Calculated properties

r²SCAN+U predicts that Mn2 O12 S3 [P21/c, monoclinic] has an elastic constant (C46) of -5.0 GPa.
r²SCAN gives B2 Ga1 O6 Sc1 [R-3, rhombohedral] a mean Bader basin volume (Sc) of 8.4 Å³, a mean Bader basin volume (Ga) of 6.9 Å³, a mean Bader basin volume (B) of 1.4 Å³ and a mean Bader basin volume (O) of 12.4 Å³.
r²SCAN gives double perovskite Sr2SmSbO6 a distance to the next valence band of 0.00 eV.
r²SCAN+U predicts that Cr1 Cu1 F6 Rb1 [C2, monoclinic] has a volume of 15.0 Å³ per atom.
r²SCAN predicts that LuNiSi2 [Cmcm] has a formation energy of -0.81 eV per atom.
r²SCAN predicts that Ca2 Ir3 P4 Rh1 [P-4m2, tetragonal] has a unscreened plasma energy of free electrons of 3.81 eV, a least unscreened plasma energy over polarisations of 1.81 eV, a lowest plasmon of 20.01 eV, a plasmonic quality −ε1/ε2 at 633 nm of 0.31, a sunlight absorbed by an opaque piece of 44 % and a daylight through a 10 nm film of 36 %.
r²SCAN+rVV10 gives Ba5 S6 Sc1 [C2/m, monoclinic] a resistivity times mean free path along worst axis of 65.1 ×10⁻¹⁶ Ω m².
r²SCAN predicts that Hf4PdGa [I422] has an electrons per atom (filled shells, Hf 5d) of 3.0, a band centre from the Fermi level (filled shells, Hf 5d) of -1.63 eV, an electrons per atom (filled shells, Pd 4d) of 9.1, a band centre from the Fermi level (filled shells, Pd 4d) of -4.32 eV, an electrons per atom (filled shells, Ga 4s) of 1.1 and a band centre from the Fermi level (filled shells, Ga 4s) of -7.02 eV.
r²SCAN+rVV10 predicts that Na2SrNpCl8 [P2/m] has a site moments (Np) of 2.86 μB.
r²SCAN predicts that N5 Ti6 [C2/m, monoclinic] has an elastic constant (C46) of 13.0 GPa.
r²SCAN gives Al1 Fe4 V3 [Pmmm, orthorhombic] an interband ε2 (3 eV) of 25 and an interband ε2 (5 eV) of 8.8.
r²SCAN+U predicts that Fe11 Ga13 O32 [P-1, triclinic] has an energy above hull of 16 meV/atom and a density of 5.74 g/cm³.
r²SCAN predicts that Eu1 Fe4 K1 P4 [P4/mmm, tetragonal] has an electrons per atom (filled shells, K 3p) of 6.0, a band centre from the Fermi level (filled shells, K 3p) of -14.49 eV, an electrons per atom (filled shells, Eu 5d) of 1.8, an electrons per atom (filled shells, Eu 4f) of 6.8, a band centre from the Fermi level (filled shells, Eu 4f) of -0.41 eV and an electrons per atom (filled shells, Fe 3d) of 6.8.
r²SCAN+rVV10 gives Bi2 In5 [C2/m, monoclinic] a states at the Fermi level per eV per atom of its element (In 5s) of 0.11, a states at the Fermi level per eV per atom of its element (In 5p) of 0.29, a states at the Fermi level per eV per atom of its element (Bi 6s) of 0.044 and a states at the Fermi level per eV per atom of its element (Bi 6p) of 0.47.
r²SCAN gives Ca2(BO3)Cl [P21/c] an electron mass (at 2° from the normal to the bc plane) of 0.44 m_e and an electron mass (across that direction) of 0.56 m_e.
r²SCAN predicts that Cu7 Si1 [Fm-3m, cubic] has a reflectance (450 nm) of 58 %, a reflectance (550 nm) of 62 %, a reflectance (633 nm) of 69 % and a reflectance (650 nm) of 71 %.